Crystal, Symmetry, System, Functional, Remark, Solution energy referenced to the solute chemical potential at saturation [eV], Volume change ΔV [Å³ per solute atom]
Zr3V3C, "Fd-3m, #227", silicon dissolved at low concentration, r2SCAN, it replaces V, 0.22, -1.8
dinickel boride, "I4/mcm, #140", dilute Hf_Ni defect, r2SCAN, -, 2.28, 11.3
orthorhombic dimolybdenum carbide, -, dilute B_C defect, r2SCAN, -, 0.52, 1.6
CsCl-type ScAu, -, selenium dissolved at low concentration, r2SCAN, it replaces Au, 1.07, 0.0